{"compound": "wurtzite GaN", "space_group": "P63mc, #186", "system": "F–Be complex (F_i–Be_Ga), minimum-energy configuration at every charge state", "method": "r2SCAN", "remark": "the pair may not be bound; not checked against measurements", "relaxation volume (charge -2, Fermi level at the valence band top) [Å³]": 5.5, "relaxation volume (charge -2, Fermi level at the conduction band bottom) [Å³]": -5.9, "slope of the formation energy with tensile biaxial strain in the (001) plane (charge -2, Fermi level at the valence band top) [meV/%]": 81, "slope of the formation energy with tensile strain under uniaxial stress along [100] (charge -2, Fermi level at the valence band top, minimum over orientations) [meV/%]": 16, "slope of the formation energy with tensile strain under uniaxial stress along [100] (charge -2, Fermi level at the valence band top, maximum over orientations) [meV/%]": 33}